First-principles data

Task: estimate the r²SCAN+SOC result for the (101) surface of Ta5W (P4/mmm) (12.4 Å film).
Answer: vacuum work function 3.83 eV

Task: estimate the HISS result for a (101̄0)-cut slab of Y₃PSe₂ (film thickness ~14 Å, {211}-oriented with respect to the parent cubic axes, Sc in place of the outermost Y).
Answer: vacuum work function 3.69 eV

Q: What does DFT (PBEsol) give for the (10-10) surface of LaNi3Si2 (P63/mmc) (10.2 Å film)?
A: The vacuum work function is 4.45 eV.

Q: What does r2SCAN meta-GGA give for the (100) surface of LaFeCN (P4/nmm) (3.6 Å film)?
A: The vacuum work function is 2.75 eV.

Task: estimate the r2SCAN meta-GGA result for a (110)-oriented surface of tetragonal Y₂SbTe (P4/mmm) (15.3 Å thick layer).
Answer: vacuum work function 3.16 eV

Task: estimate the BEEF-vdW result for a (112̄0)-oriented surface of rhombohedral Cu₄AgPt₂ (R3m) (4.0 Å thick layer).
Answer: vacuum work function 4.91 eV

Task: estimate the DFT (PBEsol) result for the (101) surface of Y2Sc4Sn3O2 (I4/mmm) (12.8 Å film).
Answer: vacuum work function 2.95 eV

Task: estimate the r²SCAN+SOC result for a (100)-oriented surface of tetragonal Al₂Nb₃ (P4/mbm) (10.4 Å thick layer).
Answer: vacuum work function 4.19 eV

Q: What does HSE06 hybrid DFT give for a (100)-oriented surface of orthorhombic Ti₂BN (Cmcm) (7.8 Å thick layer)?
A: The vacuum work function is 3.68 eV.

Q: What does HSE06 hybrid DFT give for a (100)-oriented surface of monoclinic Ni₂Ir₈V (C2/m) (19.5 Å thick layer)?
A: The vacuum work function is 4.85 eV.

Task: estimate the DFT (PBEsol) result for a (100)-cut slab of Co₅Ta₄ (film thickness ~12 Å, {110}-oriented with respect to the parent cubic axes, Ni in place of the outermost Co).
Answer: vacuum work function 4.26 eV

Q: What does DFT-LDA give for a (0001)-oriented surface of rhombohedral Mo₂Ta₅ (R3̄m) (19.5 Å thick layer)?
A: The vacuum work function is 3.93 eV.

Task: estimate the SOGGA result for a (001)-cut slab of PdYMg (approximately 13 Å thick, indexed in the ordered unit cell, with Lu on the outermost Y sites).
Answer: vacuum work function 3.24 eV

Q: What does r2SCAN meta-GGA give for a (112̄0)-oriented surface of hexagonal PdBaP (P6₃/mmc) (10.4 Å thick layer)?
A: The vacuum work function is 3.11 eV.

Q: What does r²SCAN+D4+SOC give for the (11-20) surface of LaAu2In (P63/mmc) (12.0 Å film)?
A: The vacuum work function is 3.75 eV.

Q: What does r2SCAN meta-GGA give for the (010) surface of NbMo4 (Fmmm) (6.7 Å film)?
A: The vacuum work function is 4.70 eV.

Task: estimate the r²SCAN+rVV10 result for the (10-10) surface of MgNi (P63/mmc) (12.9 Å film).
Answer: vacuum work function 4.01 eV

Task: estimate the HSE06 hybrid DFT result for a (112̄0)-oriented surface of rhombohedral ZnNiBa₂ (R3m) (8.7 Å thick layer).
Answer: vacuum work function 2.45 eV

Task: estimate the r²SCAN+D3(BJ)-ATM result for a (100)-oriented surface of tetragonal AlPt₇Ge₂ (I4/mmm) (4.0 Å thick layer).
Answer: vacuum work function 5.06 eV

Task: estimate the r2SCAN meta-GGA result for a (001)-cut slab of TiErGe (thickness of about 8 Å, with substitution of the outermost Er by Y).
Answer: vacuum work function 2.67 eV

Q: What does r2SCAN meta-GGA give for the (100) surface of KAgInCl6 (C2) (3.5 Å film)?
A: The vacuum work function is 6.37 eV.

Q: What does r2SCAN meta-GGA give for the (100) surface of Pd2PtGe2 (Cmc21) (5.7 Å film)?
A: The vacuum work function is 4.80 eV.

Task: estimate the r2SCAN meta-GGA result for a (001)-oriented surface of monoclinic Ni₆Sc₂Si (C2/m) (10.7 Å thick layer).
Answer: vacuum work function 4.62 eV

Q: What does r²SCAN+rVV10 give for a (112̄0)-oriented surface of rhombohedral Al₂Pt₄LaMg (R3̄m) (6.4 Å thick layer)?
A: The vacuum work function is 4.08 eV.